Calculated properties

PBE+D3(BJ) predicts that ordered AlSe0.5S0.5 (P3m1, trigonal) (P3m1 ordering, 33% unlike pairs) has an energy relative to the P-6m2 order with 33% unlike pairs of 0.124 meV/atom. r2SCAN+D3(BJ)-ATM predicts that ordered InSe0.5S0.5 (P-6m2, hexagonal) (P-6m2 ordering, 0% unlike pairs) has an energy relative to the P-6m2 order with 33% unlike pairs of -0.571 meV/atom. PET-OMat-S (machine-learned potential) gives TaAsCl (P63mc) (remark: doubtful: it includes the strain energy of another functional's geometry) an energy relative to the P-6m2 order with 33% unlike pairs of -82.50 meV/atom. PBE+D4 gives ordered GaSe0.5S0.5 (P3m1, trigonal) (P3m1 ordering, 0% unlike pairs) (remark: doubtful: it includes the strain energy of another functional's geometry) an energy relative to the P-6m2 order with 33% unlike pairs of 0.614 meV/atom.